Within PET-MAD corrected by r²SCAN, by classical dynamics, Pb2ZnF6 (Cmce) (element: F, temperature: 800, vacancies: 2) (remark: the mean slope of a curved Arrhenius plot) is found to have an activation energy of F's diffusion with 2% of its sites empty, in dynamics under a potential corrected by DFT of 0.41 eV.